Calculated properties

Task: estimate the r2SCAN meta-GGA result for an O vacancy holding one H (charge +1) in amorphous 4:1:1 indium-gallium-zinc oxide (remark: not checked against measurements; a learned potential made the glass; with the core hole its sign may differ; some sites include a lasting rearrangement of the glass).
Answer: site-to-site 1σ variation in the initial-state O 1s CLS for 21 sites, each an average over O within 4 Å of the defect, relative to the same atoms without the defect 0.07 eV